formula  case  method  remark  oxygen-17 quadrupolar coupling C_Q [MHz]
melt-quenched amorphous InGaZnO$_4$ (quench rate 270 K/ps)  O atom (bonded to 1 In, 2 Ga and 1 Zn; to 1 In, 1 Ga and 1 Zn without the defect; 2.67 Å from the defect) at an O vacancy holding one H (charge +1; as H on metal; the missing O was bonded to 1 In and 2 Zn; nearest metals Zn at 1.8 Å, In at 2.2 Å, Zn at 2.3 Å, In at 2.8 Å and Ga at 3.1 Å)  LAK on r2SCAN geometries  such values missed their lab check; a learned potential made the glass; includes a lasting rearrangement of the glass  -3.59